First-principles data

r2SCAN meta-GGA run on pyrite-type platinum diphosphide (Pa-3, no. 205), point defect Vac_Pt (q = 0), 24-site supercell, μ_P at the P-rich limit finished: formation energy = 4.49 eV
r2SCAN meta-GGA run on NiC₂N₂S₂ (C2/m, no. 12), point defect Vac_N (q = 0), supercell size: 42 atoms, reference: pure elements (remark: doubtful: it includes the strain energy of another functional's geometry) finished: formation energy = 2.48 eV